[BEEF-vdW] Al2CrTa3C2 [P3m1, #156], neutral antisite tantalum on the chromium sublattice, 32-atom cell, chemical potentials of the pure elements (remark: doubtful: it includes the strain energy of another functional's geometry): formation energy = -0.52 eV
[DFT-PBEsol] Zn2Cu9Zr [C2/m, #12], neutral antisite zinc on the copper sublattice (site 3 of 3), 36-atom cell, chemical potentials of the pure elements: formation energy = -0.28 eV
[r2SCAN+rVV10] Cu2Al5 [R-3m], neutral Al vacancy (next to 9 Al and 3 Cu), 49-atom cell, Al-rich: formation energy = 1.00 eV
[MACE-MPA-0 (machine-learned potential)] SnPb3S4 [Amm2, #38], neutral antisite tin on the sulfur sublattice (next to 3 Pb and 2 Sn), 24-atom cell, chemical potentials of the pure elements (remark: doubtful: it includes the strain energy of another functional's geometry): formation energy = 2.08 eV
[rVV10] Zr2Hf2S5Se3 [P3m1, #156], neutral sulfur-site vacancy (site 2 of 5), 36-atom cell, chemical potentials of the pure elements (remark: doubtful): formation energy = 4.03 eV
[SOGGA] In8IrLa2 [P4/mmm, #123], neutral antisite indium on the lanthanum sublattice, 33-atom cell, chemical potentials of the pure elements (remark: doubtful: it includes the strain energy of another functional's geometry): formation energy = 3.01 eV
[MACE-MPA-0+D3(BJ) (machine-learned potential)] ThOHCl [R-3m], neutral Cl vacancy, 32-atom cell, from the pure elements: formation energy = 4.30 eV
[hybrid DFT (HSE06)] Sr2Pd6BSi [C2/m], neutral Sr vacancy, 30-atom cell, from the pure elements (remark: doubtful: it includes the strain energy of another functional's geometry): formation energy = 3.49 eV
[DFT (r2SCAN)] CuRu3Y2 [R-3m, #166], neutral ruthenium-site vacancy, 24-atom cell, chemical potentials of the pure elements: formation energy = 1.58 eV
[DFT-PBEsol] IrRuMoW [Pmmm, #47], neutral iridium-site vacancy, 32-atom cell, chemical potentials of the pure elements: formation energy = 3.92 eV
[DFT (r2SCAN)] Cs3PS3 [R3m, #160], neutral lithium interstitial defect, 56-atom cell, chemical potentials of the pure elements: formation energy = 0.26 eV
[MACE-MPA-0 (machine-learned potential)] Al3Ga3As4Sb2 [P3m1, #156], neutral antisite arsenic on the antimony sublattice (next to 3 Al and 1 Ga), 48-atom cell, chemical potentials of the pure elements: formation energy = -0.70 eV
[hybrid DFT (HSE06)] In3PAs2 [P63mc], neutral F interstitial, 36-atom cell, from the pure elements (remark: doubtful: it includes the strain energy of another functional's geometry): formation energy = -1.74 eV
[hybrid DFT (HSE06)] La2SrP [Cm, #8], neutral strontium-site vacancy, 36-atom cell, chemical potentials of the pure elements (remark: doubtful: it includes the strain energy of another functional's geometry): formation energy = 0.98 eV
[PET-MAD-S 1.6 (machine-learned potential)] Sn2InAu2Sb [R3m, #160], neutral antimony-site vacancy, 24-atom cell, chemical potentials of the pure elements (remark: doubtful: it relaxed to a cell whose proportions differ from the given one's by over 8%): formation energy = 0.13 eV
[DFT (r2SCAN)] NbSn3TiS10 [P3m1, #156], neutral sulfur-site vacancy (site 1 of 10), 45-atom cell, chemical potentials of the pure elements (remark: doubtful: it includes the strain energy of another functional's geometry): formation energy = 1.77 eV